Computed values

* β-Si3N4(0001) with no adsorbed species, band of the antisymmetric Si-N stretch of N bonded to three Si (mixed with the skeletal bend at Si bonded to four N; the lower in wavenumber of 2 such; one mode per cell) at the reacting site after the step SiMe3(NMe2) → SiMe3* + NMe2*, A_cell = 1.5 nm²: rev-vdW-DF2 (remark: the product may have lower forms) mean length of the stretching bonds 1.783 Å
* amorphous SiO2 with 4.1 OH per nm², band of the antisymmetric C-H stretch of CH3 bonded to O (the lower in wavenumber of 2 such; one mode per cell) at the reacting site after the step O-H* + O-Hf(OMe)3* → (O)2Hf(OMe)2* + MeOH (earlier: Hf(OMe)4 monomer binds at O-H and loses OMe as MeOH), 1.5 nm² cell: rev-vdW-DF2 (remark: one small patch, and a learned potential made the glass; the product may have lower forms) mean length of the stretching bonds 1.109 Å
* otherwise H-covered Si(001)-2×1, band of the Ge-Si stretch of SiH3 bonded to Ge (mixed with the motion of the slab's own bonds; one mode per cell) at the reacting site after the step SiH3CH3(g) → SiH3* + CH3* (at the two atoms of one dimer (bare Si and bare Ge)), 2.4 nm² cell: rev-vdW-DF2 (remark: the product may have lower forms) mean length of the stretching bonds 2.386 Å
* bare Ru(0001), band of the symmetric Ru-O stretch of O bonded to three Ru (one mode per cell) at the reacting site after the step OMe* → O* + CH3* (earlier: OMe is adsorbed alone), 1.0 nm² cell: rev-vdW-DF2 (remark: the product may have lower forms) mean length of the stretching bonds 2.000 Å
* adsorbate-free Mo(110), band of the antisymmetric Si-C stretch of CH3 bonded to Mo and Si (one mode per cell) at the reacting site after the step SiHMe3 → SiMe3* + H*, A_cell = 1.1 nm²: rev-vdW-DF2 (remark: the product may have lower forms) mean length of the stretching bonds 1.928 Å